First-principles data

r2SCAN meta-GGA predicts that the (10-10) surface of TiWC2 in P63/mmc has a surface energy of 2.87 J/m². r2SCAN+rVV10 gives SrHf₃S₆(001) in C2/m a surface energy of 0.64 J/m².